First-principles data

pristine ruthenium (0001) substrate, surface Ru atom (bonded to H and 9 Ru; level with the adsorbate-free surface's top heavy atom) beside intact adsorbed Ti(OiPr)4, θ = 0.63 nm⁻² by PBEsol ΔSCF on r2SCAN+rVV10 geometries (remark: its lab check passed, but had no case like this) => Ru 3d5/2 binding energy (referenced to the Fermi level, calibrated to one measured line) 279.66 eV, Ru 3d5/2 relative binding energy (substrate line set to zero) -0.33 eV